| Crystal | Space group | System | Method | Remark | net μ_spin per cell [μB] | Maximum atom-resolved spin moment [μB] |
|---|---|---|---|---|---|---|
| ZrGe3Si2N8 | Imm2 | germanium-site gallium (Ga_Ge) (6-fold site), 1/6 substitution | GGA-PBEsol | doubtful: the moment doesn't fit the electron count, so bands are partly filled on this k-mesh | 0.834 | 0.063 |